Simulation summary

Cs2ZnPo2 [C2/c], Rb substituting for Cs, 1 in 12 by MS1 => calculated largest spacing between adjacent energy levels near the Fermi level 1.664 eV, calculated energy gap between occupied and unoccupied states 1.664 eV